First-principles data

1. Cd2PdCa in Pnma: r2SCAN Pd quadrupolar coupling constant CQ (absolute value) 135 MHz, highest Pd NQR frequency 39.9 MHz, Vzz(Cd) 10.6 ×10²¹ V/m², asymmetry parameter of the electric field gradient at Cd 0.77
2. GaKCs2As2 in Ibam: r2SCAN+rVV10 K quadrupolar coupling constant CQ (absolute value) 5.31 MHz, highest K NQR frequency 2.82 MHz, Vzz(Ga) -0.73 ×10²¹ V/m², asymmetry parameter of the electric field gradient at Ga 0.98, Ga quadrupolar coupling constant CQ (absolute value) 3.01 MHz, highest Ga NQR frequency 1.73 MHz
3. C2H3ClOS in Pnma: r2SCAN+rVV10 S quadrupolar coupling constant CQ (absolute value) 33.0 MHz, highest S NQR frequency 18.8 MHz, Vzz(Cl) 31.2 ×10²¹ V/m², asymmetry parameter of the electric field gradient at Cl 0.16, Cl quadrupolar coupling constant CQ (absolute value) 61.7 MHz, highest Cl NQR frequency 31.0 MHz
4. CuCoY2Ge4 in Amm2: r2SCAN Cu quadrupolar coupling constant CQ (absolute value) 1.73 MHz, highest Cu NQR frequency 0.875 MHz
5. Na3LiTh2Te6 in C2/m: r2SCAN+rVV10 Th quadrupolar coupling constant CQ (absolute value) 234 MHz, highest Th NQR frequency 70.2 MHz
6. Mg2ScGe in P4/mmm: r2SCAN Mg quadrupolar coupling constant CQ (absolute value) 6.67 MHz, highest Mg NQR frequency 1.91 MHz, Vzz(Ge) 9.39 ×10²¹ V/m², asymmetry parameter of the electric field gradient at Ge 0.00, Ge quadrupolar coupling constant CQ (absolute value) 44.5 MHz, highest Ge NQR frequency 7.41 MHz
7. ZnRuNi2N in P4/mmm: r2SCAN Ru quadrupolar coupling constant CQ (absolute value) 7.75 MHz, highest Ru NQR frequency 2.33 MHz, Vzz(Zn) 4.05 ×10²¹ V/m², asymmetry parameter of the electric field gradient at Zn 0.00, Zn quadrupolar coupling constant CQ (absolute value) 12.0 MHz, highest Zn NQR frequency 3.59 MHz
8. NaTl2CaCl5 in Cmc21: r2SCAN+rVV10 Ca quadrupolar coupling constant CQ (absolute value) 1.27 MHz, highest Ca NQR frequency 0.270 MHz